Simulation summary

formula	system	functional	remark	result
(101)-oriented alpha-cristobalite SiO₂ with 4.9 Q3 Si-OH surface sites per nm²	band of the bend of OH bonded to Si (mixed with the Si-O stretch of OH bonded to Si; the higher in wavenumber of 2 such; one mode per cell) at the reacting site after the step O-H* + SiH2I2 → O-SiH2I* + HI, computational cell 1.6 nm² in area	rev-vdW-DF2	not checked against measurements; the product may have lower forms	IR intensity per cell with the field normal to the surface 130 km/mol
clean Si(111)-2×2 with adatoms	band of the antisymmetric deformation of SiH3 bonded to Si (4 modes per cell) at the reacting site after the step Si2H6(g) → SiH3* + SiH3* (at an adatom and the nearest rest atom (bare Si and bare Si)), computational cell 1.5 nm² in area	PBEsol	not checked against measurements; the product may have lower forms	IR intensity per cell with the field normal to the surface 0.1 km/mol
hydroxylated monoclinic HfO₂(1̄11) with terminal OH, bridging OH and H₂O densities of 2.3, 2.3 and 2.3 nm⁻² respectively	band of the O-H stretch of OH bonded to Hf (3 modes per cell), computational cell 1.3 nm² in area	PBEsol	not checked against measurements; rough, from few k-points	IR intensity per cell summed over both in-plane directions 28 km/mol
β-Si₃N₄(0001) with 6.0 NH₂/nm² and 6.0 NH/nm²	band of the twist of NH2 bonded to Mo and Si (mixed with the wag of NH2 bonded to Mo and Si; one mode per cell) at the reacting site after the step Mo(CO)6 → Mo(CO)5* + CO, computational cell 1.5 nm² in area	r2SCAN+rVV10	not checked against measurements; the product may have lower forms	IR intensity per cell with the field normal to the surface 30 km/mol